| Crystal | Space group | System | Theory | Remark | ⁶³Cu anisotropic hyperfine constant b (A∥ = a + 2b) [MHz] |
|---|---|---|---|---|---|
| α-Al₂O₃ | R3̄c, no. 167 | pair made of a copper interstitial defect and calcium incorporated on the aluminum sublattice, charge +1, spin 1/2, about C1 symmetry, nucleus: Cu with 6 O at 1.86 to 2.03 Å and 2 Al at 2.23 to 2.27 Å, part of the defect and with the most spin | hybrid DFT (HSE06) | transition-metal guests' couplings missed their lab check; the orbital term is left out, and may be large | 284 |